crystal  system  functional  remark  result
hydroxylated monoclinic ZrO2(-111), with 4.5 bridging OH per nm²  reaction C6H11* + H2 → C6H12 + H* at a full inhibitor layer of 3-hexyne (bound by hexyne + H* → C6H11*; 3.0 per nm²), 1.33 nm² cell  rev-vdW-DF2//r2SCAN+rVV10  r2SCAN+rVV10 missed its lab check on layers' densities and losses; the reference surface relaxed to a lower form  apparent activation energy relative to the separated reactants 2.54 eV; reaction energy to the adsorbed products, relative to the separated reactants -0.50 eV; net reaction energy with reactants and products at infinite separation 0.02 eV; E$_{des}$ of the gaseous product 0.52 eV
reaction MoO2F2(g) + 3/2 N2H4(g) → Mo(s) + 3/2 N2(g) + 2 H2O(g) + 2 HF(g)  -  optB88-vdW//rev-vdW-DF2  this method missed its lab check, putting depositions too far uphill  E$_{elec}$(products) − E$_{elec}$(reactants) 0.28 eV; reaction free energy at 200 °C with each gas at 1 bar -1.89 eV; reaction free energy at 300 °C with each gas at 1 bar -2.30 eV; reaction free energy at 400 °C with each gas at 1 bar -2.70 eV
one Pb atom adsorbed on freestanding graphene with an SW defect  -  r2SCAN+rVV10  not checked against measurements  permeation barrier across the sheet, referenced to the landing site 8.37 eV
gas-phase dissociative electron attachment e⁻ + SiF2(OMe) → SiF(OMe)⁻ + F  -  B2GP-PLYP-D3(BJ)//ωB97X-D3(BJ)  not checked against measurements  thermochemical reaction threshold ΔE(0 K) 4.56 eV